Calculations on perovskite KNbO3 ((111) film at -2% biaxial strain, space group R3m, pseudocubic axes a ≤ b ≤ c) with DFT (LDA) (remark: not checked against measurements) yield a unit cell parameter a of 3.933 Å, a cell length b of 3.934 Å, a lattice constant c of 3.934 Å, a V per formula unit of 60.82 Å3, a mean bridging-anion bond angle between neighbouring octahedra of 173.9 degrees and a largest absolute difference between a cell angle and 90° of 1.4 degrees.
With r²SCAN+rVV10, we obtain for monoclinic P21/c ZrO₂ with 12.5% cation-site Ho doping and 3.12% of O sites vacant for charge compensation (zero stress, one Zr₂₈Ho₄O₆₂ special quasirandom structure (SQS)) a mean static dielectric constant at fixed strain of 19.3, a lowest principal low-frequency permittivity at constant strain, electronic plus ionic of 16.6, an ε_2^S (static, ε_1^S ≤ ε_2^S ≤ ε_3^S, principal values) of 19.9 and an ε_max^S (static, largest principal value) of 21.5.